1. Ta3AlB8 (P6/mmm, no. 191), neutral tantalum-on-aluminum antisite defect, vs. pure elements, 48 atoms/cell: DFT-HSE06 (remark: doubtful: it includes the strain energy of another functional's geometry) formation energy -1.6 eV
2. RhGe4 (P3121), (10-10) surface, 8.9 Å film: r2SCAN+rVV10 work function φ 4.6 eV
3. TiAu2Al(110) (P4/mmm, no. 123), d_slab = 8.6 Å: PBEsol+DMFT maximum long-time d-shell magnetic moment in the paramagnetic phase 1.036 μ_B, largest instantaneous d-shell magnetic moment 1.869 μ_B, mass enhancement m*/m 1.797
4. ordered Hf0.8Ti0.2Zn(101) (P4/mmm, no. 123), d_slab = 6.3 Å: DFT (LDA) (remark: doubtful: it includes the strain energy of another functional's geometry) specific surface energy 2.6 J/m^2
5. IrCoCuAl, (110)-oriented film, about 8 Å thick, with nickel in place of the outermost aluminum: HSE03 density of electronic states g(E) within roughly 0.2 eV on either side of the Fermi level 0.339 states/eV per atom, spin polarization P close to the Fermi level -18.15 %, largest local spin magnetic moment μ_spin 2.211 μ_B
6. Ni2SnTe2 (P63/mmc, no. 194), ultrathin sheet, 1-layer slab: TM work function φ 4.9 eV
7. La8Ir3RhAu3 (R-3m, no. 166), neutral iridium vacancy, vs. pure elements, 30 atoms/cell: SevenNet-0 (machine-learned potential) formation energy 1.3 eV
8. WZnAl2 (I4/mmm, no. 139): DFT-HSE06 density of electronic states g(E) within roughly 0.4 eV on either side of the Fermi level 0.053 states/eV per atom
9. LiAgC2(11-20) (P-6m2, no. 187), d_slab = 9.4 Å: DFT-r2SCAN specific surface energy 0.3 J/m^2
10. ScCuSe2 (P3m1), (11-20) surface, 15.5 Å film: r2SCAN+SOC computed energy band gap 1.1 eV
11. MgLaZn2In(100) (I-4m2, no. 119), d_slab = 6.6 Å: DFT-PBEsol (remark: doubtful) density of electronic states g(E) within roughly 0.2 eV on either side of the Fermi level 0.866 states/eV per atom
12. ordered Mg0.75Zn0.25O (P4/nmm, no. 129): r2SCAN+rVV10 computed energy band gap 3.3 eV
13. CaV2O5 (Pmmn, no. 59), sulfur substituting for oxygen (next to 1 V), substituted fraction x = 1/20: vdW-DF-cx (remark: not the ground state; doubtful: it includes the strain energy of another functional's geometry) energy of substitution 3.1 eV
14. Ba2Sr3Nb4O15 (P3m1, no. 156): DFT-HSE06 (remark: doubtful: the cell and its end members may not have kept one structure) energy of mixing ΔE_mix (reference states: Ba5Nb4O15 and Sr5Nb4O15, both in space group P-3m1) 3.853 meV atom⁻¹
15. CaMgAl(10-10) (P-62m, no. 189), d_slab = 20.3 Å: DFT (LDA) work function φ 3.2 eV
16. Ni2CuIn (I4/mmm, no. 139): optB88-vdW density of electronic states g(E) within roughly 0.2 eV on either side of the Fermi level 0.387 states/eV per atom, mean Fermi speed 6.391 10⁵ m/s
17. Y2ScAlO6 (R-3), (11-20) surface, 5.5 Å film: DFT-r2SCAN computed lowest direct band-gap energy E_dir 4.230 eV
18. CaMn4Ge6 (I-42m, no. 121): DFT-r2SCAN (remark: doubtful) lowest zone-center optical phonon frequency (negative if imaginary) 28.98 cm-1
19. Sc3Zn7Ga2(100) (C2/m, no. 12), d_slab = 4.2 Å: DFT-r2SCAN specific surface energy 1.1 J/m^2
20. ordered InP0.5Sb0.5(010) (P21/m, no. 11), d_slab = 11.0 Å: DFT-PBEsol work function φ 4.2 eV
21. Sr2Rh4ZnGa3 (C222, no. 21), tin substituting for gallium (4-fold site), substituted fraction x = 1/9: DFT-r2SCAN density of electronic states g(E) within roughly 0.4 eV on either side of the Fermi level 0.359 states/eV per atom
22. RbHgF2Br(010) (P21/m, no. 11), d_slab = 7.3 Å: HSE12s computed lowest direct band-gap energy E_dir 4.280 eV
23. MnFe2Pt8(001) (C2/m, no. 12), d_slab = 11.8 Å: DFT-HSE06 computed energy band gap 0.0 eV
24. Rb2NiCl5 (I4mm), (100) surface, 17.6 Å film: DFT-PBEsol VBM depth below vacuum 6.2 eV